Computed values

[HSE06 ΔSCF on r2SCAN+rVV10 geometries] adsorbate-free β-Si3N4(10-10), surface N atom (bonded to 2 Si, and to B of the adsorbate; level with the adsorbate-free surface's top heavy atom) beside reacted BCl3 (split into BCl2 (on N) and Cl (on Si)), coverage 0.76 × 10¹⁴ cm⁻² (remark: its lab check passed, but had no case like this; other products may be lower): binding energy E_b of the nitrogen 1s level with respect to the vacuum level of the surface without adsorbates (calibrated to one measured line) = 403.69 eV, N 1s BE shift from the substrate signal = 0.10 eV